According to r2SCAN shifted to the HSE06 gap, monoclinic Li3FeH7 in Cm, #8 has a photon energy at which the direct absorption coefficient reaches 1 μm⁻¹ of 4.66 eV, a calculated E_onset − E_g of 0.25 eV, a photon energy at which the direct absorption coefficient reaches 10 μm⁻¹ of 4.86 eV, a direct contribution to the absorption coefficient at 589 nm of 0.00 per μm and an ideal solar cell efficiency η (thickness L = 0.5 μm, direct absorption) of 0.0 %.

According to r2SCAN+rVV10 shifted to the HSE06 gap, KUBr6 in C2/m has a photon energy at which the direct absorption coefficient reaches 1 μm⁻¹ of 3.20 eV, a calculated E_onset − E_g of 0.43 eV, a photon energy at which the direct absorption coefficient reaches 10 μm⁻¹ of 3.39 eV, a direct contribution to the absorption coefficient at 589 nm of 0.00 per μm and an ideal solar cell efficiency η (thickness L = 0.5 μm, direct absorption) of 2.5 %.

At the r2SCAN+rVV10 shifted to the HSE06 gap level, monoclinic C8H10I2 in C2/c, #15 shows a photon energy at which the direct absorption coefficient reaches 1 μm⁻¹ of 4.57 eV, a calculated E_onset − E_g of 0.20 eV, a photon energy at which the direct absorption coefficient reaches 10 μm⁻¹ of 4.75 eV, a direct contribution to the absorption coefficient at 589 nm of 0.00 per μm and an ideal solar cell efficiency η (thickness L = 0.5 μm, direct absorption) of 0.0 %.

At the r2SCAN shifted to the HSE06 gap level, monoclinic Pr2ScRhO6 in P21/c, #14 (remark: 4f levels left out) shows a photon energy at which the direct absorption coefficient reaches 1 μm⁻¹ of 3.85 eV, a calculated E_onset − E_g of 0.24 eV, a photon energy at which the direct absorption coefficient reaches 10 μm⁻¹ of 4.37 eV, a direct contribution to the absorption coefficient at 589 nm of 0.00 per μm and an ideal solar cell efficiency η (thickness L = 0.5 μm, direct absorption) of 0.2 %.

At the r2SCAN+U shifted to the HSE06 gap level, monoclinic Sr7Mn4O12 in P21/c, #14 shows a photon energy at which the direct absorption coefficient reaches 1 μm⁻¹ of 3.09 eV, a calculated E_onset − E_g of 0.28 eV, a photon energy at which the direct absorption coefficient reaches 10 μm⁻¹ of 3.36 eV, a direct contribution to the absorption coefficient at 589 nm of 0.00 per μm and an ideal solar cell efficiency η (thickness L = 0.5 μm, direct absorption) of 3.8 %.

According to r2SCAN+rVV10 shifted to the HSE06 gap, monoclinic C32H20Cl4Cu2N2O8 in C2/m, #12 has a photon energy at which the direct absorption coefficient reaches 1 μm⁻¹ of 4.45 eV, a calculated E_onset − E_g of 0.56 eV, a photon energy at which the direct absorption coefficient reaches 10 μm⁻¹ of 5.08 eV, a direct contribution to the absorption coefficient at 589 nm of 0.00 per μm and an ideal solar cell efficiency η (thickness L = 0.5 μm, direct absorption) of 0.0 %.

At the r2SCAN shifted to the HSE06 gap level, tetragonal CaPbZn2F8 in I-4, #82 shows a photon energy at which the direct absorption coefficient reaches 1 μm⁻¹ of 6.56 eV, a calculated E_onset − E_g of 0.01 eV, a photon energy at which the direct absorption coefficient reaches 10 μm⁻¹ of 6.60 eV, a direct contribution to the absorption coefficient at 589 nm of 0.00 per μm and an ideal solar cell efficiency η (thickness L = 0.5 μm, direct absorption) of 0.0 %.

According to r2SCAN shifted to the HSE06 gap, orthorhombic LiH2PO3 in Pna21, #33 has a photon energy at which the direct absorption coefficient reaches 1 μm⁻¹ of 8.95 eV, a calculated E_onset − E_g of 0.01 eV, a photon energy at which the direct absorption coefficient reaches 10 μm⁻¹ of 9.14 eV, a direct contribution to the absorption coefficient at 589 nm of 0.00 per μm and an ideal solar cell efficiency η (thickness L = 0.5 μm, direct absorption) of 0.0 %.

According to r2SCAN+rVV10 shifted to the HSE06 gap, LaThN2I in P21/m has a photon energy at which the direct absorption coefficient reaches 1 μm⁻¹ of 3.30 eV, a calculated E_onset − E_g of 0.41 eV, a photon energy at which the direct absorption coefficient reaches 10 μm⁻¹ of 3.98 eV, a direct contribution to the absorption coefficient at 589 nm of 0.00 per μm and an ideal solar cell efficiency η (thickness L = 0.5 μm, direct absorption) of 1.9 %.

At the r2SCAN shifted to the HSE06 gap level, orthorhombic RaTa2O6 in Pbam, #55 shows a photon energy at which the direct absorption coefficient reaches 1 μm⁻¹ of 5.02 eV, a calculated E_onset − E_g of 0.71 eV, a photon energy at which the direct absorption coefficient reaches 10 μm⁻¹ of 5.23 eV, a direct contribution to the absorption coefficient at 589 nm of 0.00 per μm and an ideal solar cell efficiency η (thickness L = 0.5 μm, direct absorption) of 0.0 %.

According to r2SCAN+rVV10 shifted to the HSE06 gap, rhombohedral CsAg2BiCl6 in R3, #146 has a photon energy at which the direct absorption coefficient reaches 1 μm⁻¹ of 4.07 eV, a calculated E_onset − E_g of 0.24 eV, a photon energy at which the direct absorption coefficient reaches 10 μm⁻¹ of 4.36 eV, a direct contribution to the absorption coefficient at 589 nm of 0.00 per μm and an ideal solar cell efficiency η (thickness L = 0.5 μm, direct absorption) of 0.0 %.

At the r2SCAN+rVV10 shifted to the HSE06 gap level, triclinic C16H26Co2O4P2 in P-1, #2 shows a photon energy at which the direct absorption coefficient reaches 1 μm⁻¹ of 4.24 eV, a calculated E_onset − E_g of 0.05 eV, a photon energy at which the direct absorption coefficient reaches 10 μm⁻¹ of 4.58 eV, a direct contribution to the absorption coefficient at 589 nm of 0.00 per μm and an ideal solar cell efficiency η (thickness L = 0.5 μm, direct absorption) of 0.0 %.

According to r2SCAN shifted to the HSE06 gap with spin–orbit coupling, monoclinic PbZnP2O7 in P21/c, #14 has a photon energy at which the direct absorption coefficient reaches 1 μm⁻¹ of 5.42 eV, a calculated E_onset − E_g of 0.07 eV, a photon energy at which the direct absorption coefficient reaches 10 μm⁻¹ of 5.71 eV, a direct contribution to the absorption coefficient at 589 nm of 0.00 per μm and an ideal solar cell efficiency η (thickness L = 0.5 μm, direct absorption) of 0.0 %.

At the r2SCAN shifted to the HSE06 gap level, rhombohedral Sr3ErRhO6 in R-3c, #167 (remark: 4f levels left out) shows a photon energy at which the direct absorption coefficient reaches 1 μm⁻¹ of 4.21 eV, a calculated E_onset − E_g of 0.11 eV, a photon energy at which the direct absorption coefficient reaches 10 μm⁻¹ of 4.35 eV, a direct contribution to the absorption coefficient at 589 nm of 0.00 per μm and an ideal solar cell efficiency η (thickness L = 0.5 μm, direct absorption) of 0.0 %.

According to r2SCAN shifted to the HSE06 gap, monoclinic Nb12O29(SeO4) in C2, #5 has a photon energy at which the direct absorption coefficient reaches 1 μm⁻¹ of 4.21 eV, a calculated E_onset − E_g of 0.74 eV, a photon energy at which the direct absorption coefficient reaches 10 μm⁻¹ of 4.48 eV, a direct contribution to the absorption coefficient at 589 nm of 0.00 per μm and an ideal solar cell efficiency η (thickness L = 0.5 μm, direct absorption) of 0.1 %.

At the r2SCAN+rVV10 shifted to the HSE06 gap level, monoclinic Sb4O5Cl2 in P21/c, #14 shows a photon energy at which the direct absorption coefficient reaches 1 μm⁻¹ of 3.98 eV, a calculated E_onset − E_g of 0.46 eV, a photon energy at which the direct absorption coefficient reaches 10 μm⁻¹ of 4.25 eV, a direct contribution to the absorption coefficient at 589 nm of 0.00 per μm and an ideal solar cell efficiency η (thickness L = 0.5 μm, direct absorption) of 0.0 %.